First-principles data

As2CaP4Sr (P1); PET-OMAD-S (machine-learned potential); G_VRH 27.40 GPa; Hill-averaged Young's modulus 69.07 GPa; highest phonon frequency at q = 0 for the cell used in the calculation 444.9 cm-1; energy relative to the composition-weighted average of CaAsP2 and SrAsP2 in their P-1 forms 5.795 meV per atom; Poisson's ratio (Voigt–Reuss–Hill average) 0.261; longitudinal wave velocity of the polycrystalline aggregate 4.706 km/s
Sc4RhPt2Pd (R-3m), neutral Pt-on-Pd antisite, 32-atom cell; DFT-r2SCAN; mean outward displacement of first-shell atoms from the defect site -0.010 angstrom; maximum atomic displacement in the host lattice 0.019 angstrom